Calculated properties

[hybrid DFT (HSE06)] Au5Zn3 (space group P4/mmm), at 10 GPa: calculated energy gap = 0.0 eV
[DFT (r2SCAN)] Y8S3 (space group R-3m): calculated energy gap = 0.0 eV
[HSE06+D3(BJ)] ordered Cd0.375Hg0.625O (space group P1): calculated energy gap = 1.6 eV
[hybrid DFT (HSE06)] rubidium tribromide (space group R-3m): calculated energy gap = 3.3 eV
[r2SCAN+rVV10] PtZn7Ni (space group Fmm2), keeping the PtZn7Ag lattice: calculated energy gap = 0.0 eV
[DFT (r2SCAN)] ordered Sr0.5Ca0.5Sn0.5Ge0.5Se2 (space group P-1) (remark: doubtful: the cells may differ in a second way, such as a distortion that only some of them made, so their differences needn't come from the stated change): calculated energy gap = 1.0 eV
[DFT (r2SCAN)] CuMoO4-III (space group P-1): calculated energy gap = 0.7 eV
[SOGGA] Ti2Cu3 (space group P4/nmm), strained +2.25% in shear between [100] and [001]: calculated energy gap = 0.0 eV
[hybrid DFT (HSE06)] SrZrN2 (space group I-42d), at 4.5 GPa: calculated energy gap = 3.3 eV
[RS-DDH] SrPb2Te2Se (space group Immm): calculated energy gap = 1.5 eV
[HSE06+D3] C2H4N2O2 (space group P21/c): calculated energy gap = 4.9 eV
[DSH] Ba3W2O9 (space group R-3m): calculated energy gap = 5.0 eV
[WC] Ga2GeTe (space group Fdd2), I-42d configuration: calculated energy gap = 0.2 eV
[hybrid DFT (HSE06)] Sc2CdS4 (space group Fd-3m): calculated energy gap = 2.0 eV; vs measured: band gap 2.3 eV (spinel)
[LAK] lithium orthoarsenate (space group P-43n), (001) in-plane biaxial strain of +1.5%: calculated energy gap = 5.0 eV
[DFT (r2SCAN)] In4SiO8 (space group C2/m), at 16 GPa (remark: doubtful: two programs disagree under PBEsol): calculated energy gap = 2.2 eV
[WC] VRu2Ga (space group P42/mmc): calculated energy gap = 0.0 eV
[HSE03] TaNb5C3S6 (space group Cm): calculated energy gap = 0.0 eV
[SOGGA] HfZr3Ti3Ga (space group P3m1): calculated energy gap = 0.0 eV
[mBEEF] Li2CaAg2As2 (space group R-3m), +1.5% strain along the [0001] axis, no transverse cell relaxation: calculated energy gap = 0.0 eV
[DFT (PBEsol)] LaCdPS (space group R-3m): calculated energy gap = 0.7 eV
[hybrid DFT (HSE06)] SrMg2As2O8 (space group R-3): calculated energy gap = 5.6 eV
[hybrid DFT (HSE06)] PbAg2GeO4 (space group I222): calculated energy gap = 2.0 eV
[HISS] NiPt (space group P2/m): calculated energy gap = 0.0 eV; vs measured: Pt0.5Ni0.5 (alloy, disordered fcc, Fm-3m): band gap 0 eV (a metal, no gap)
[r2SCAN-L] CaAuSb (space group P63mc), +0.8% biaxial strain in the (10-10) plane: calculated energy gap = 0.0 eV
[r2SCAN50] PtZr3S6Se2 (space group R-3m), +1.6% uniaxial strain along [0001], other dimensions held: calculated energy gap = 3.3 eV
[DFT (PBEsol)] TiNb2Ru4Al (space group R-3m), +2% biaxial strain in the (0001) plane: calculated energy gap = 0.0 eV
[HSE06+D3(BJ)] CdI2-type hafnium(IV) telluride, uniaxial strain ε = +0.8% along [11-20]: calculated energy gap = 0.0 eV
[N12] Ta2InSe2S2 (space group Cc), Cc order with 71% unlike pairs: calculated energy gap = 0.0 eV
[PBEsol+DMFT] MnPt3 (space group P4/mmm) (remark: not the ground state): calculated energy gap = 0.0 eV
[HSE06+D3(BJ)] CH3N3O2Se (space group P-1), at 2 GPa: calculated energy gap = 4.9 eV
[hybrid DFT (HSE06)] Mg3MnO4 (space group Pmmm): calculated energy gap = 3.9 eV